Computed values

AuCu6Pd5 (#71) by r²SCAN → volume-normalised absorption cross-section of a small spherical particle in water over 400–700 nm 20 μm²/μm³, volume-normalised absorption cross-section of a small spherical particle in water over 700–1350 nm 4.6 μm²/μm³
CaRhIrSi2 (I-4m2) by r²SCAN → volume-normalised absorption cross-section of a small spherical particle in water over 400–700 nm 20 μm²/μm³, volume-normalised absorption cross-section of a small spherical particle in water over 700–1350 nm 6.0 μm²/μm³
Zn2SrBaSi2 (#164) by r²SCAN → volume-normalised absorption cross-section of a small spherical particle in water over 400–700 nm 15 μm²/μm³, volume-normalised absorption cross-section of a small spherical particle in water over 700–1350 nm 4.0 μm²/μm³
Cu5Pd6Hf (#65) by r²SCAN → volume-normalised absorption cross-section of a small spherical particle in water over 400–700 nm 14 μm²/μm³, volume-normalised absorption cross-section of a small spherical particle in water over 700–1350 nm 5.1 μm²/μm³
La2RuPd (P4/mmm) by r²SCAN → volume-normalised absorption cross-section of a small spherical particle in water over 400–700 nm 14 μm²/μm³, volume-normalised absorption cross-section of a small spherical particle in water over 700–1350 nm 4.8 μm²/μm³
Ca4Au2Ge (R-3m) by r²SCAN → volume-normalised absorption cross-section of a small spherical particle in water over 400–700 nm 33 μm²/μm³, volume-normalised absorption cross-section of a small spherical particle in water over 700–1350 nm 5.9 μm²/μm³
PdRuW (#63) by r²SCAN → volume-normalised absorption cross-section of a small spherical particle in water over 400–700 nm 8.1 μm²/μm³, volume-normalised absorption cross-section of a small spherical particle in water over 700–1350 nm 2.9 μm²/μm³
Sc2Pd3Si4 (Cmce) by r²SCAN → volume-normalised absorption cross-section of a small spherical particle in water over 400–700 nm 16 μm²/μm³, volume-normalised absorption cross-section of a small spherical particle in water over 700–1350 nm 5.1 μm²/μm³